Simulation summary

Mg on Hf's site near the interface of monoclinic HfO2(001) on amorphous SiO2, interface 2 + 1.2 Å into m-HfO2, 7 oxygen neighbours by HSE06 (remark: one site in one model; a metastable level; involves a charge at which the stack's own anions bond to each other; this method missed its lab check; includes rebonding) => optical level for charge +2 to +1, above the valence-band maximum of monoclinic HfO2 5.44 eV, E(q = +1, geometry of q = +2) − E(q = +1, relaxed geometry) 3.83 eV, mass-weighted atomic displacement on charge capture or emission, ΔQ (+2/+1) 8.6 amu^½ Å